First-principles data

Compound & Space group & Functional & Remark & Energy of formation [eV/atom] \\
\hline
Sr2RuGa & R3m & r²SCAN & - & -0.23 \\
MgBe2Se3 & Cc & HSE06 & - & -1.05 \\
Sc3TiIr4 & P4/mmm, No. 123 & r2SCAN+SOC & doubtful: it includes the strain energy of another functional's geometry & -1.06 \\
NpSb2 & Cmce & r²SCAN & doubtful: it includes the strain energy of another functional's geometry & -0.62 \\
Mg2ScSn3 & Cmmm, No. 65 & HSE06 & doubtful: it includes the strain energy of another functional's geometry & -0.30 \\
CsInBr3 & P-1, No. 2 & MS1 & doubtful: it includes the strain energy of another functional's geometry & -1.37 \\
LaFeCoB2 & I-4m2, No. 119 & r²SCAN & - & -0.34 \\
ZnPbF6 & R-3, No. 148 & r²SCAN & doubtful: it includes the strain energy of another functional's geometry & -2.29 \\